Computed values

compound	symmetry	system	method	remark	result
LaCu11Ga	C2/m	-	r²SCAN	−0.69 eV on another face	adsorption energy E_ads of H at the r2SCAN level -0.34 eV
orthorhombic ordered CuAsTe0.5Se0.5	Pmn2_1	(010) surface plane, slab: large	r²SCAN	-	adsorption energy E_ads of H at the r2SCAN level 0.63 eV
tetragonal Hf5Re3Hg3	P4/mmm	(001) surface plane	r²SCAN	-	adsorption energy E_ads of H at the r2SCAN level 0.12 eV
cubic Li15Au17	Fm-3m	(110) surface plane, slab: large	r²SCAN	-	adsorption energy E_ads of H at the r2SCAN level -0.13 eV; adsorption energy E_ads of S at the r2SCAN level -1.37 eV; r2SCAN-calculated ΔΔE_ads(H − S) 1.24 eV